defect cluster of two Sn impurities and one adjacent vacancy (CN = 4 vacant site) in polar-phase HfO₂ with Δμ(O) = −3 eV / r2SCAN (Freysoldt) / depth of the first electron 2.54 eV / optical depth of the first electron 3.94 eV / correlation energy U -0.373 eV / binding energy 0.691 eV